DFT results

formula  method  incompressibility [GPa]  experiment
NaCl-type ThS  r²SCAN  124  bulk modulus = 145 GPa (static compression)